* Al2 Ga1 Sr8 in C2/m: r2SCAN net magnetic moment μ 0.09 μ_B/atom
* Sn6 Ti5 Zr5 in Amm2: r2SCAN net magnetic moment μ 0.00 μ_B/atom